{"compound": "rhombohedral MgAl2Se4", "space_group": "R-3m", "system": "2D sheet, layer count 2", "method": "r²SCAN+D4", "ionization energy [eV]": 5.18}
{"compound": "Sr5Au2Ga", "space_group": "Fmmm", "system": "neutral Sr vacancy (4-fold site), 32-atom cell", "method": "HSE06", "density of states within about 0.4 eV of the Fermi level [states/eV per atom]": 0.585}